First-principles data

When Gd1 Li1 Sr1 Te3 (Cmcm) is calculated with r2SCAN+rVV10, the magnetic moment per atom is 0.00 μ_B/atom.
When C14H13CoNO7 (P-1) is calculated with r2SCAN+rVV10, the magnetic moment per atom is 0.08 μ_B/atom.
When Mn1 Np1 O6 Rb1 (P312) is calculated with r2SCAN, the magnetic moment per atom is 0.00 μ_B/atom.
When Mn5 Na1 Se8 (Cm) is calculated with r2SCAN, the magnetic moment per atom is 1.43 μ_B/atom.